formula; symmetry; method; calculated minimum direct band gap [eV]; calculated band-gap energy (incl. SOC) [eV]
ZnGa₂Cl₄; P2₁/c, No. 14; DFT-HSE06; 4.52; 4.51